At the r²SCAN+U level, CuInVO5 (space group P2_1/c) shows a n(V 3d) per atom summed over filled states of 2.9, a V 3d-band center vs. VBM (occupied states) of -3.59 eV, a n(O 2p) per atom summed over filled states of 4.9 and an O 2p-band center vs. VBM (occupied states) of -2.72 eV.